Simulation summary

DFT (r2SCAN) predicts that the CoSi2/Si(100) metal-semiconductor junction, with S segregation has an interfacial energy of 1.08 J m-2.